crystal & system & functional & remark & result \\
\hline
alpha-quartz SiO₂ & defect pair of an oxygen monovacancy and zirconium substituting for silicon, charge +1, spin 1/2, about C1 symmetry, nucleus: Zr with 3 O at 1.89 Å, part of the defect, 3.03 Å from the atom with the most spin & DD-PBE0 on HSE06 geometries & this charge is never the stable one & ⁹¹Zr quadrupole coupling constant CQ -36.8 MHz; Voronoi spin population of the atom 0.280 electrons \\
Cl-covered Si(001)-2×1 & reaction Ge2H6(g) + Cl* → GeH3* + GeH3Cl(g) (exchange with a surface group; the two bonds swap partners) at a surface Si atom, 2.36 nm² cell & transition-state theory on HSE06-D3(BJ)//r2SCAN+rVV10 & not checked against measurements & log10 of the rate coefficient in s⁻¹ for crossing the barrier out of the adsorbed state at 800 °C 0.3 \\